Al2SbAs (P-4m2), interstitial Mg, an ordered alloy, with the pure elements as reservoirs
functional: HSE06
remark: a lower state may be missing; not checked against measurements
defect formation enthalpy with the Fermi energy at midgap: 0.88 eV
favored charge state for the Fermi level at the gap center: 2 e
charge-state +2 formation energy (E_F at the VB maximum): -0.49 eV
charge-state +1 formation energy (E_F at the VB maximum): 0.63 eV
charge-state 0 formation energy (E_F at the VB maximum): 1.95 eV

hexagonal Os (P63/mmc, hexagonal), unsupported (0001) film with a thickness of 2.38 nm, made, thickness 11 ML, temperature 300 K, current direction [11-20]
functional: PBEsol + non-self-consistent spin-orbit coupling on rescaled r2SCAN geometries
remark: not checked against measurements
ballistic electrical conductance per unit width with a rigid -0.2 eV shift of the Fermi level: 36.8 G₀/nm
ballistic electrical conductance per unit width with a rigid -0.1 eV shift of the Fermi level: 37.5 G₀/nm
ballistic electrical conductance per unit width with a rigid +0.1 eV shift of the Fermi level: 37.6 G₀/nm
ballistic electrical conductance per unit width with a rigid +0.2 eV shift of the Fermi level: 38.6 G₀/nm

the gas-phase dissociative electron attachment e⁻ + 1-C6H12 → nPr + allyl⁻, parent molecule: 1-hexene, allyl: allyl radical
functional: r2SCAN-D4//ωB97X-D3(BJ)
remark: not checked against measurements
thermochemical threshold at 0 K: 2.33 eV

gaseous Cu4(C3F5O2)4 in the saturated vapor over solid Cu4(C3F5O2)4 (C3F5O2 has SMILES O=C([O-])C(F)(F)C(F)(F)F), molecular crystal, space group P-1, 2 formula units per primitive cell, an ordered model of a disordered crystal
functional: r2SCAN-D4//rev-vdW-DF2
remark: the same calculation in rev-vdW-DF2 missed its lab check on differences between like compounds; melting and decomposition are ignored; this method overstates metal-organics' vapor pressures, on average over tenfold; the crystal's bond lengths may be wrong, to judge by measurements; a very soft mode may overstate the entropy and pressure
amount fraction at the temperature at which the equilibrium vapour pressure is 1 Torr: 1

La3TlC (Pm-3m), r2SCAN structure
functional: HSE06 + Boltzmann transport with a constant mean free path
remark: the same calculation in r2SCAN missed its lab check
apparent carrier concentration from the magnitude of the mean Hall coefficient at 295 K: 0.870 ×10²² cm⁻³
Hall-effect mobility at 295 K per nm of carrier mean free path: 1.45 cm²/(V s)

monoclinic HfO2 (P21/c), Si on Hf's site next to Sn on Hf's site, charge -2, C1 symmetry, local vibrational mode: the 3rd highest of 3
functional: r2SCAN
remark: its lab check passed, but had no case like this; the structure may be metastable in r2SCAN; may lie within the host's longitudinal optical band
harmonic vibrational frequency: 838 cm⁻¹
harmonic wavenumber for ²⁸Si → ³⁰Si isotopic substitution at the Si atom of the defect: 831 cm⁻¹

bare W(110), H2 adsorbed on a full inhibitor layer of acetic acid (bound by AcOH → C2H3O2* + ½ H2; 7.4 per nm²), 1.48 nm² cell
functional: optB88-vdW//r2SCAN+rVV10
remark: r2SCAN+rVV10 missed its lab check on layers' densities and losses
E_ads of the molecule (negative = bound): -0.06 eV

CrB-type PtZr, r²SCAN meta-GGA geometry, axes labelled b, c, a from longest to shortest
functional: r2SCAN + Boltzmann transport with a constant mean free path
remark: this method missed its lab check; the lattice has imaginary phonons at 295 K in one or more functionals
low-field ordinary Hall constant at 295 K for a field applied along the a direction (positive if hole-like): -2.46 ×10⁻¹⁰ m³/C
295 K ordinary Hall coeff. (low field, B along b, − for electrons, + for holes): -4.10 ×10⁻¹⁰ m³/C
weak-field ordinary Hall constant at 295 K for a c-axis field (positive if hole-like): -1.20 ×10⁻¹⁰ m³/C
directional mean of the ordinary Hall coefficient for ω_cτ ≪ 1 at 295 K (R_H < 0 for electrons): -2.59 ×10⁻¹⁰ m³/C